Simulation summary

bare Cu(111), reaction Zr(NMe2)4 → Zr(NMe2)3* + NMe2* (Zr(NMe2)4 = tetrakis(dimethylamido)zirconium), 0.88 nm² cell by optB88-vdW//r2SCAN+rVV10 (remark: not checked against measurements) → ΔEr for forming the adsorbed products from the non-interacting reactants, with the surface annealed -1.48 eV
Mo (molybdenum) (No. 229), free-standing (100) nanofilm (thickness 0.63 nm), 4 atomic layers, 300 K, current along [011] by r2SCAN (remark: not checked against measurements; magnetic here, unlike the bulk, perhaps spuriously; functionals differ widely on its moments) → width-normalised Sharvin conductance GSh/W 9.03 G₀/nm, ballistic conductance normalised to cross-sectional area 1.11 ×10¹⁵ S/m², Sharvin conductance per unit area relative to the bulk value 0.964, electrical conductivity normalized to the bulk value for the same constant relaxation time 0.544, majority-spin ballistic conductance fraction G_maj/(G_maj + G_min) 39 %
gas-phase ion-pair formation e⁻ + Cu(acac)(OH2) → Cu(OH2)⁺ + acac⁻ + e⁻, acac: acetylacetonato by r2SCAN-D4//ωB97X-D3(BJ) (remark: not checked against measurements) → 0 K thermochemical limit for the reaction 7.81 eV
post-reaction complex of the ligand exchange SiCl4 + Al(C2H5)3 → SiCl3CH2CH3 + Al(C2H5)2Cl in the gas phase, singlet by ωB97X-D3(BJ) → distance between the Al and Cl atoms that become bonded in the reaction 2.14 Å, Mayer bond order of the Al–Cl bond formed in the reaction 1.03
reduced-density amorphous InGaZnO4 (ρ = 5.24 g cm⁻³), O atom (bonded to 1 In and 2 Ga; to 2 In and 2 Ga without the defect; 2.70 Å from the defect) at interstitial H (charge -1; as H on metal; nearest metals In at 1.9 Å, In at 2.1 Å, Ga at 3.1 Å, Ga at 3.1 Å and Zn at 3.4 Å) by HSE06 on r2SCAN geometries (remark: such values missed their lab check; a learned potential made the glass; usually not the lowest form at this charge; the sign means little, as η is near 1) → ¹⁷O quadrupole coupling constant (C_Q) 3.94 MHz
adsorbed layer of CH3 on Si-terminated MnP-type RhSi(011), indexed with b < a < c, 1.58 nm² cell by RPBE//rev-vdW-DF2 (remark: not checked against measurements; the surface itself rearranges; at best metastable in rev-vdW-DF2; a forced packing, past saturation) → average adsorption energy per adsorbate at a coverage of 12.6 nm⁻² (negative if bound) -0.71 eV
amorphous SiO2 with 4.1 Si-CH3 per nm², C atom (in C2H4O2; bonded to 3 H and C) of reacted acetic acid (turned into C3H7O2 (with CH3 from the slab, on Si)), coverage 0.69 per nm² by HSE06 ΔSCF on r2SCAN+rVV10 geometries (remark: its lab check passed, but had no case like this; one small patch, and a learned potential made the glass; other products may be lower) → C 1s XPS binding energy referred to the vacuum level of the surface before adsorption and calibrated to a single measured peak 289.60 eV
amorphous mixed oxide of indium, gallium and zinc in the atomic proportions 3:1:2, In atom (neighbours O at 2.13, 2.18, 2.19 and 2.41 Å; H at 1.77 Å; nearest metal Zn at 3.23 Å; 1.77 Å from the defect) at an O vacancy holding one H (charge -1; as H on metal; the missing O was bonded to 2 In and 1 Ga; nearest metals In at 2.0 Å, In at 2.3 Å, Ga at 2.4 Å, Ga at 3.0 Å and Zn at 3.5 Å) by r2SCAN (remark: not checked against measurements; a learned potential made the glass; metals trap two of the electrons, and in HSE06 such forms are almost never as stable as charge +1; without the cell's charged background, about 0.2 eV higher per unit of positive charge; with the core hole its sign may differ) → initial-state contribution to the In 1s binding energy shift from the average over In atoms in the defect-free film 0.36 eV, initial-state In 1s core-level shift (CLS) from the same atom's binding energy in the pristine structure 0.22 eV